Computed values

Li4Hf3TiRh4Pb4 (P-43m) by ωB97X (remark: doubtful: it includes the strain energy of another functional's geometry) → mixing energy relative to LiHfRhPb and LiTiRhPb in the F-43m structure 2.601 meV per atom
Li2HfTiRh2Pb2 (P-4m2) by MACE-MPA-0+D3(BJ) (machine-learned potential) → mixing energy relative to LiHfRhPb and LiTiRhPb in the F-43m structure 3.092 meV per atom